{"compound": "SiC", "space_group": "P6₃mc, No. 186", "system": "single-layer Shockley stacking fault, (4,2) in Zhdanov's notation, in the (0001) plane, 6H polytype, Zhdanov numbers counted towards the Si face, under 3% tensile strain along the plane's normal, counting the work against that constant stress", "method": "LDA on r2SCAN geometries", "−eΔφ across the fault, going toward the cation face (φ = electrostatic potential) [eV]": 0.000}